Calculated properties

SnGeMo<sub>2</sub>O<sub>8</sub> (space group Imm2) was studied in r2SCAN meta-GGA (remark: not the ground state), where its mean nearest-neighbour (NN) distance of germanium for a coordination number of 6 equals 1.921 angstrom.
Ir2Si3Ge (space group Pm) was studied in r2SCAN meta-GGA, where its mean nearest-neighbour (NN) distance of germanium for a coordination number of 6 equals 2.623 angstrom and its mean nearest-neighbour (NN) distance of silicon for a coordination number of 6 equals 2.564 angstrom.
Within r2SCAN meta-GGA, Si<sub>2</sub>GeO<sub>6</sub> (space group Cm) is found to have a mean nearest-neighbour (NN) distance of germanium for a coordination number of 6 of 1.873 angstrom and a mean nearest-neighbour (NN) distance of silicon for a coordination number of 6 of 1.794 angstrom.